First-principles data

PBEsol gives SnSiO4 (P2) a ⟨d⟩ from the Sn site to its 4 NNs of 1.943 Å.